4H-silicon carbide, (P_Si–Cl_C) defect complex, 4H polytype, charge +1, spin 1/2, on the hexagonal site of C and the hexagonal site of Si, about Cs symmetry, nucleus: C with 4 Si at 1.83 to 1.90 Å, 1.83 Å from the atom with the most spin / DD-PBE0 on HSE06 geometries / isotropic ¹³C hyperfine coupling a: 26.7 MHz / axial ¹³C hyperfine coupling b (A∥ = a + 2b): 1.42 MHz / net spin on the atom (in its Voronoi cell): 0.028 electrons
diamond (carbon), Cd_C, charge 0, spin 1, about C3v symmetry, nucleus: C with 3 C at 1.49 Å and 1 Cd at 1.89 Å, 3.15 Å from the atom with the most spin / DD-PBE0 on HSE06 geometries / isotropic ¹³C hyperfine coupling a: -3.84 MHz / axial ¹³C hyperfine coupling b (A∥ = a + 2b): -0.67 MHz / net spin on the atom (in its Voronoi cell): 0.002 electrons